CaCr2As2 (P-3m1) by rev-vdW-DF2 (remark: not the ground state; doubtful: it includes the strain energy of another functional's geometry) -> E_f -0.28 eV per atom